* rhombohedral GaNbS$_4$ [R$\bar{3}$m]: MS2 calculated energy band gap 0.00 eV
* orthorhombic Ge$_2$N$_2$O [Cmc2$_1$]: LDA calculated energy band gap 2.54 eV